Task: estimate the result of a collision-limit estimate on r2SCAN-D4//PBE0-D3(BJ) for the gas-phase reaction In(C5Me5) → In + C5Me5 (remark: not checked against measurements; spin-orbit coupling is treated only roughly).
Answer: log10 of the upper limit to the high-pressure-limit rate constant (s⁻¹) at 200 °C -12.0, log10 of the upper limit to the high-pressure-limit rate constant (s⁻¹) at 300 °C -7.0 and log10 of the upper limit to the high-pressure-limit rate constant (s⁻¹) at 400 °C -3.5

Task: estimate the rev-vdW-DF2 result for the band of the symmetric C-H stretch of CH3 bonded to C (3 modes per cell) at the reacting site before the step O-SiH2(NHtBu)* + H2O → O-SiH2(OH)* + tBuNH2 (earlier: SiH2(NHtBu)2 binds at O-H and loses NHtBu as tBuNH2) on amorphous InGaZnO4 with 6.9 OH/nm² (in-plane cell area of 1.2 nm²) (remark: such values missed their lab check in r2SCAN+rVV10; one small patch, and a learned potential made the glass).
Answer: harmonic vibrational frequency (intensity-weighted average) 2917 1/cm

Q: What does TASK give for an As vacancy with added O near the interface of Al2O3 on As-terminated GaAs(001) (0.7 Å into the GaAs from interface 1, the upper As-terminated (001) face of GaAs against Al2O3) (remark: one site in one model; shallow levels aren't counted)?
A: The stable charge state at the VBM of GaAs is 1 e and the stable charge state for the Fermi level at the GaAs conduction band minimum is -1 e.

Task: estimate the TASK on r2SCAN geometries result for GaSb (space group F-43m) doped with 2.7×10²⁰ cm⁻³ Si occupying 1.56% of the Sb sublattice (non-SOC calculation, ordered array of charge-neutral dopants, undoped r2SCAN+rVV10 cell parameters) (remark: not checked against measurements).
Answer: hole–dopant coupling strength (RMS matrix element × cell volume, Δk = 0.45 Å⁻¹, 0.22 eV from the VBM) 26 eV Å³

Task: estimate the r2SCAN result for the titanium–magnesium complex (TiHf–MgHf) in ferroelectric orthorhombic HfO2 (most stable geometry for each charge state) (remark: not checked against measurements).
Answer: lowest of the three principal elastic dipole components, charge -2, Fermi level pinned to the VBM (positive = lattice dilation) -4.5 eV, elastic dipole P_mid (intermediate eigenvalue, positive for outward expansion of the crystal), charge -2, EF = VBM -0.8 eV and largest principal value of the elastic dipole tensor in charge state -2 with the Fermi level at the VBM (positive for lattice expansion) 0.5 eV

Task: estimate the rev-vdW-DF2 result for an ordered monolayer of the thiol C6HF5S (R-SH → RS* + ½ H2, R = pentafluorophenyl) on bare Ru(0001) (2.65 molecules per nm², 1 per cell) (remark: a ring has leant over, and binds through its carbons).
Answer: average number of bonds to the surface 7 per molecule, mean bond length between adsorbate C and surface Ru 2.18 Å, adsorbate fluorine to surface ruthenium bond length 2.29 Å and mean bond length between adsorbate S and surface Ru 2.52 Å

Task: estimate the RPBE on r2SCAN geometries result for an antimony dopant on a silicon site (SbSi) in hexagonal NbSi2 in No. 180 (rich limits from the elemental reference phases or the onset of spontaneous vacancy formation, neglecting secondary compound phases) (remark: not checked against measurements).
Answer: solution energy of Sb under Nb-rich conditions, relative to bulk Sb 0.76 eV and solution energy of Sb under Si-rich conditions, relative to bulk Sb 1.55 eV

Q: What does a mean-field microkinetic model on rev-vdW-DF2 (worse than guessing on published processes) give for the Ti5Si3 film grown by thermal ALD from successive Ti(CH3)Cl3, SiH4 and H2 exposures, in that order, on Si/Ti-terminated Ti5Si3(0001) (doses: 10 Pa for 2 s then 100 Pa for 10 s then 100 Pa for 10 s, with 5 s purges) (remark: this model missed its lab check; growth from the precursor alone may be false; the model has no sink for the precursor's carbon, so any that stays limits growth; saturation is unsure, as dense layers rebuild the surface; no growth of Ti5Si3, with solid TiC favoured; that may be false, as this functional puts deposition too far uphill)?
A: The net Si gain per ALD cycle at a substrate temperature of 100 °C is 0.00 atoms/nm² and the net Ti gain per ALD cycle at a substrate temperature of 100 °C is 0.00 atoms/nm².